[PBEsol ΔSCF on r2SCAN+rVV10 geometries] Ir(111) with a quarter monolayer of O adsorbed at fcc hollows in a (2×2) pattern, Nb atom (bonded to 5 Cl, and to O of the surface) of intact adsorbed NbCl5, coverage 0.98 per nm² (remark: not checked against measurements; partly dissociated, with a bond stretched by over 18%; at best metastable, as a reacted form is lower; a bond of the surface opens; less sure for a transition metal in a compound): XPS chemical shift of Nb 3d5/2 vs. Nb bonded to 5 Cl in NbCl5(g) (adsorbate-free surface work function added) = -3.33 eV